Calculated properties

## α-Pt<sub>2</sub>Si(100) surface, 3.9-Å-thick slab
GGA-PBEsol results
density of states within about 0.2 eV of the Fermi energy: 0.456 states/eV per atom

## BaNiS2 (space group P4/nmm), (001) surface, 8.8 Å film
LDA results
density of states within about 0.2 eV of the Fermi energy: 0.453 states/eV per atom

## trigonal PdNiBi<sub>2</sub>(10-10) surface (space group No. 164), 3.7-Å-thick slab
GGA-PBE results
density of states within about 0.2 eV of the Fermi energy: 1.026 states/eV per atom

## LaNiSi (space group I41md), (110) surface, 7.3 Å film
LDA results
density of states within about 0.2 eV of the Fermi energy: 0.682 states/eV per atom

## CuZr<sub>2</sub>, (001)-oriented film, ~11 Å thick, outermost Zr replaced by Al
optB86b-vdW results
density of states within about 0.2 eV of the Fermi energy: 0.502 states/eV per atom

## orthorhombic NiGe(100) surface, 5.4-Å-thick slab
r²SCAN results
density of states within about 0.2 eV of the Fermi energy: 0.582 states/eV per atom

## hexagonal ordered Ta<sub>0.5</sub>Nb<sub>0.5</sub>P(11-20) surface (space group No. 187), 6.6-Å-thick slab
GGA-PBE results
density of states within about 0.2 eV of the Fermi energy: 0.571 states/eV per atom

## δ-Al<sub>3</sub>Ni<sub>2</sub>(0001) surface, 14.7-Å-thick slab
WC results
density of states within about 0.2 eV of the Fermi energy: 0.261 states/eV per atom

## Ti, (11-20) film, about 7 Å thick, with Ta for the outermost Ti
GGA-PBEsol results
density of states within about 0.2 eV of the Fermi energy: 1.440 states/eV per atom

## CaZrSb2 (space group R-3m)
PBE+rVV10L results
density of states within about 0.2 eV of the Fermi energy: 0.253 states/eV per atom
mean Fermi velocity ⟨v<sub>F</sub>⟩: 5.898 10⁵ m/s

## vacancy-ordered double perovskite Rb2WCl6 (space group Fm-3m), (111) surface, 17.0 Å film
GGA-PBEsol results
density of states within about 0.2 eV of the Fermi energy: 1.204 states/eV per atom

## hexagonal TaN(10-10) surface (space group No. 194), 5.0-Å-thick slab
GGA-PBE results
density of states within about 0.2 eV of the Fermi energy: 0.546 states/eV per atom